Calculated properties

Calculations on La2SbS5 [Pbam, no. 55] with r2SCAN meta-GGA yield a density of states at the Fermi level of 0.19 per eV per atom.
Calculations on Ni4Rh3 [I4/mmm, no. 139] with r2SCAN meta-GGA yield a density of states at the Fermi level of 0.99 per eV per atom.
Calculations on Sc2NiPt [Amm2, no. 38] with r2SCAN meta-GGA yield a density of states at the Fermi level of 0.74 per eV per atom.
With r2SCAN meta-GGA, we obtain for Ta3VGa2C2 [P3m1] a density of states at the Fermi level of 0.38 per eV per atom.
Calculations on MnIn12 [Im-3, no. 204] with r2SCAN meta-GGA yield a density of states at the Fermi level of 0.39 per eV per atom.
Calculations on Ba3Au2 [P-3m1, no. 164] with r2SCAN meta-GGA yield a density of states at the Fermi level of 0.64 per eV per atom.
Calculations on MgInGa3 [P21/c] with r2SCAN meta-GGA yield a density of states at the Fermi level of 0.31 per eV per atom.
With r2SCAN meta-GGA, we obtain for PdPtCu4 [Cmcm, no. 63] a density of states at the Fermi level of 0.30 per eV per atom.
With r2SCAN meta-GGA, we obtain for Rh3PdGa4 [Pmmm, no. 47] a density of states at the Fermi level of 0.55 per eV per atom.
Calculations on Ru5Zn2B4 [Pbam, no. 55] with r2SCAN meta-GGA yield a density of states at the Fermi level of 0.37 per eV per atom.
With r2SCAN meta-GGA, we obtain for Mg2CuAu3 [Cmmm, no. 65] a density of states at the Fermi level of 0.27 per eV per atom.
Calculations on NiMnS4 [Imma] with r2SCAN meta-GGA yield a density of states at the Fermi level of 0.097 per eV per atom.
With r2SCAN meta-GGA, we obtain for Cu6FeTiSe8 [P-42m, no. 111] a density of states at the Fermi level of 0.44 per eV per atom.
With r2SCAN meta-GGA, we obtain for Ti3MoGa [Cmcm, no. 63] a density of states at the Fermi level of 0.91 per eV per atom.
Calculations on Hf3As [C2/c, no. 15] with r2SCAN meta-GGA yield a density of states at the Fermi level of 0.50 per eV per atom.
With r2SCAN meta-GGA, we obtain for CaWB4 [P6/mmm, no. 191] a density of states at the Fermi level of 0.17 per eV per atom.
With r2SCAN meta-GGA, we obtain for TaNb6W [P4/mmm, no. 123] a density of states at the Fermi level of 1.20 per eV per atom.
Calculations on Ca4MgIn5 [P4/mmm] with r2SCAN meta-GGA yield a density of states at the Fermi level of 0.42 per eV per atom.
With r2SCAN meta-GGA, we obtain for SrMgAg4Al2 [R-3m, no. 166] a density of states at the Fermi level of 0.38 per eV per atom.
With r2SCAN meta-GGA, we obtain for Sr2Cu4BiAs3 [P-4m2, no. 115] a density of states at the Fermi level of 0.26 per eV per atom.
Calculations on HfZrRh [P4/mmm, no. 123] with r2SCAN meta-GGA yield a density of states at the Fermi level of 0.69 per eV per atom.
With r2SCAN meta-GGA, we obtain for La2Mg4RuPd [Amm2, no. 38] a density of states at the Fermi level of 0.62 per eV per atom.
Calculations on NpAl2 [Fd-3m, no. 227] with r2SCAN meta-GGA yield a density of states at the Fermi level of 0.56 per eV per atom.
With r2SCAN meta-GGA, we obtain for MnIr3 [I4/mmm, no. 139] a density of states at the Fermi level of 0.88 per eV per atom.